{"compound": "CH3CH(CH3)NCCH3 adsorbed on the Al/Cu-terminated (101) surface of θ-CuAl2", "method": "rev-vdW-DF2", "minimum bond length from adsorbed-species carbon to surface aluminum [Å]": 2.06, "minimum bond length from adsorbed-species carbon to surface copper [Å]": 2.28, "minimum bond length from adsorbed-species nitrogen to surface aluminum [Å]": 1.95, "longest carbon-carbon bond length in the adsorbate [Å]": 1.53, "max. C-N bond length (adsorbate) [Å]": 1.49}